Computed values

[HSE] diamond cubic elemental silicon (Fd-3m, #227), Sn–Al defect pair (Sn_Si–Al_Si), M_tot = 1 μ_B at q = 0, M_tot = 0 μ_B at q = -1 (remark: the pair isn't bound at some charges; from an extrapolated curve; such barriers missed their lab check, and real ones can be far lower): ΔEb for electron capture, q = 0 (classical, from potential energy curves along the configuration coordinate) = 0.81 eV, Marcus-theory energy barrier to electron capture, initial charge 0 = 1.25 eV, classical barrier for hole capture at charge state -1 (configuration-coordinate diagram) = 0.02 eV, ΔEb for h⁺ capture (Marcus), initial charge state -1 = 0.01 eV